A thin film exposing the (110) face of AlAs (about 8 Å thick, with N for the outermost As) was studied in DFT (PBEsol) (remark: doubtful), where its work function Φ equals 4.88 eV.